{"formula": "tetragonal MnPt7Si2", "sg": "No. 139", "xc": "GGA-PBEsol", "remark": "not the ground state", "B0 [GPa]": 234}
{"formula": "monoclinic Ga3B3NAs5", "sg": "No. 3", "case": "neutral V_{B} defect (next to 4 As), 24-atom cell, from the pure elements", "xc": "r²SCAN", "remark": "doubtful", "energy of formation [eV]": 0.28}
{"formula": "cubic Pb3SnO", "sg": "No. 221", "xc": "r²SCAN", "formation energy from the elements [eV atom⁻¹]": -0.32}
{"formula": "B20 nickel monosilicide", "sg": "No. 198", "case": "Rh_{Ni} defect, 1 in 16", "xc": "r²SCAN", "substitution energy [eV]": -0.86}
{"formula": "monoclinic Sb4O2S2TeSe", "sg": "No. 8", "xc": "r²SCAN", "remark": "doubtful: it includes the strain energy of another functional's geometry", "formation energy from the elements [eV atom⁻¹]": -0.64}
{"formula": "(110) tetragonal Ti2Nb3N5 surface", "sg": "No. 139", "case": "8.6 Å film", "xc": "r²SCAN", "electronic DOS in a window of about ±0.2 eV centered on the Fermi energy [states/eV per atom]": 0.397}
{"formula": "(100) tetragonal V7Co surface", "sg": "No. 139", "case": "4.1 Å film", "xc": "HSE", "calculated bandgap energy [eV]": 0.00}
{"formula": "tetragonal Na2TlPO4", "sg": "No. 121", "case": "F_{O} defect, 1 in 16", "xc": "HSE", "remark": "doubtful: it includes the strain energy of another functional's geometry", "substitution energy [eV]": 1.84}
{"formula": "matlockite-type PbFI", "case": "ultrathin sheet, 1 layer", "xc": "r²SCAN+rVV10", "CBM depth below vacuum [eV]": 4.13}
{"formula": "triclinic polonium tetraiodide (PoI4)", "sg": "No. 2", "case": "Br_{I} defect (2-fold site), 1 in 24", "xc": "HSE06+D3(BJ)", "calculated largest gap near EF [eV]": 2.351, "calculated HOMO-LUMO gap [eV]": 2.351}
{"formula": "tetragonal NiPdAl2Pb2", "sg": "No. 115", "xc": "LDA", "remark": "doubtful: it includes the strain energy of another functional's geometry", "mixing energy relative to NiAlPb and PdAlPb in the F-43m structure [meV atom⁻¹]": 2.650}
{"formula": "tetragonal Mg6GaAl", "sg": "No. 123", "xc": "r²SCAN+SOC", "electronic DOS in a window of about ±0.4 eV centered on the Fermi energy [states/eV per atom]": 0.392}
{"formula": "Pb3CdS2Se2", "sg": "R-3m", "case": "(10-10) surface, 3.6 Å film", "xc": "r²SCAN+rVV10", "surface energy γ [J/m^2]": 0.55}
{"formula": "rhombohedral InB4N4P", "sg": "No. 160", "xc": "HSE", "electronic DOS in a window of about ±0.4 eV centered on the Fermi energy [states/eV per atom]": 0.109}
{"formula": "Hf2ZrTiO8", "sg": "Imm2", "xc": "LDA", "remark": "doubtful: it includes the strain energy of another functional's geometry", "mixing energy relative to Hf3TiO8 and Zr3TiO8 in the Immm structure [meV atom⁻¹]": 0.923}
{"formula": "cubic LiCaTlSn", "sg": "No. 216", "xc": "r²SCAN", "cell volume per atom [Å³/atom]": 25.4}
{"formula": "(010) orthorhombic La2RuFeSi4 surface", "sg": "No. 38", "case": "10.5 Å film", "xc": "GGA-PBEsol", "calculated bandgap energy [eV]": 0.00}
{"formula": "tetragonal Pd6CuBi", "sg": "No. 123", "xc": "r²SCAN-L", "electronic DOS in a window of about ±0.4 eV centered on the Fermi energy [states/eV per atom]": 0.884}
{"formula": "hexagonal HfW2", "sg": "No. 194", "case": "Mn_{W} defect (6-fold site), 1 in 24", "xc": "HSE", "electronic DOS in a window of about ±0.4 eV centered on the Fermi energy [states/eV per atom]": 0.367}
{"formula": "orthorhombic FeNi5B6", "sg": "No. 38", "case": "O_{B} defect (site 1 of 4), 1 in 18", "xc": "HSE", "electronic DOS in a window of about ±0.4 eV centered on the Fermi energy [states/eV per atom]": 0.220, "spin polarisation in the vicinity of the Fermi level [%]": -1.05, "total spin moment per cell [μ_B]": 5.779, "largest local spin magnetic moment μ_spin [μ_B]": 2.450}
{"formula": "Nb3W3Mo2", "sg": "Immm", "case": "neutral Nb-on-W antisite (next to 4 Mo, 2 Nb and 2 W), 32-atom cell, from the pure elements", "xc": "GGA-PBEsol", "energy of formation [eV]": 0.00}
{"formula": "monoclinic Ba2MgAgAl4", "sg": "No. 12", "xc": "r²SCAN", "cell volume per atom [Å³/atom]": 28.5}
{"formula": "InAlAsSb", "sg": "Pmmn", "case": "(100) surface, 12.5 Å film", "xc": "HISS", "remark": "doubtful", "electronic DOS in a window of about ±0.2 eV centered on the Fermi energy [states/eV per atom]": 0.239}
{"formula": "triclinic Cu4P4As7N", "sg": "No. 1", "xc": "r²SCAN", "average bond length from As to its 2 closest atoms [Å]": 2.323}
{"formula": "(101) tetragonal Nb5Mo4Ru surface", "sg": "No. 123", "case": "12.5 Å film", "xc": "r²SCAN", "work function [eV]": 3.55}
{"formula": "Ba2HfOS3", "sg": "Immm", "case": "(010) surface, 7.5 Å film", "xc": "HSE", "mean NN distance [Å]": 2.583, "film thickness measured between the outermost atomic centers [Å]": 5.237, "minimum atomic pair distance r_min [Å]": 2.065}
{"formula": "tetragonal Ta2Co", "sg": "No. 140", "case": "Sb_{Ta} defect, 1 in 16", "xc": "GGA-PBEsol", "substitution energy [eV]": 0.54}
{"formula": "orthorhombic Zr6AlGaSe2", "sg": "No. 38", "xc": "HSE12s", "calculated bandgap energy [eV]": 0.00}
{"formula": "rhombohedral IGZO (InGaZnO4)", "sg": "No. 160", "case": "Sr_{In} defect, 1 in 4", "xc": "BEEF-vdW", "remark": "doubtful: it includes the strain energy of another functional's geometry", "substitution energy [eV]": -0.50}
{"formula": "stibnite Sb2S3", "sg": "Pnma", "case": "sheet, 1 layer", "xc": "r²SCAN+D3(BJ)", "CBM depth below vacuum [eV]": 4.05}
{"formula": "orthorhombic Mg2GaSbN4", "sg": "No. 31", "case": "Pb_{Ga} defect, 1 in 4", "xc": "r²SCAN+rVV10", "substitution energy [eV]": 3.73}
{"formula": "LaYSbTe", "sg": "R3m", "case": "neutral Y vacancy, 28-atom cell, from the pure elements", "xc": "GGA-PBEsol", "energy of formation [eV]": 2.60}